Computed values

compound & system & theory & remark & result \\
\hline
Ag substituting for Al at the Σ5 (310)[001] symmetric tilt grain boundary in θ-CuAl2 & 1.1 solute atoms per nm² & PBEsol & not checked against measurements; may include another fault beside the boundary & segregation energy at the most favourable site relative to the corresponding bulk CuAl$_2$ site, negative if bound -0.43 eV \\
OSG (SiCOH) with a Si-CH$_2$-Si to Si-O-Si ratio of 1:3 (Si$_{32}$C$_{16}$O$_{48}$H$_{32}$ cell) & reaction Si-O + H2S → Si-SH + H-O of one molecule with one Si-O bond, for one 1.62 Å bond taken because it yields a low product, in the glass alone before the molecule comes, the attacked Si being bonded to 4 O and the leaving O to 2 Si at an angle of 131° to that bond & r2SCAN+rVV10 & the glass is a bond-switching model & QTAIM charge of the attacked Si center 3.27 e; QTAIM charge of the leaving O atom -1.64 e \\